DFT results

* ordered TiGeSe₀.₅S₀.₅ [P4mm, no. 99]: PET-OMAD-S (machine-learned potential) frequency of the lowest Γ-point optical mode (negative values denote imaginary frequencies) 111.3 cm-1